First-principles data

With DFT-r2SCAN, we obtain for Pd2ZnAl8 (space group C2/m) a principal EFG component Vzz at the Pd site of -3.14 ×10²¹ V/m², an asymmetry parameter η of the Pd EFG tensor of 0.29, an unsigned quadrupole coupling constant (QCC) of Pd of 50.0 MHz, a highest zero-field quadrupole resonance frequency of the Pd nuclei of 14.8 MHz, a principal EFG component Vzz at the Zn site of -2.80 ×10²¹ V/m² and an asymmetry parameter η of the Zn EFG tensor of 0.28.
Calculations on CaLaPt2Zn2 (space group P-3m1) with DFT-r2SCAN yield a principal EFG component Vzz at the Ca site of -0.92 ×10²¹ V/m², an asymmetry parameter η of the Ca EFG tensor of 0.00, an unsigned quadrupole coupling constant (QCC) of Ca of 0.909 MHz, a highest zero-field quadrupole resonance frequency of the Ca nuclei of 0.195 MHz, a principal EFG component Vzz at the La site of -7.03 ×10²¹ V/m² and an asymmetry parameter η of the La EFG tensor of 0.00.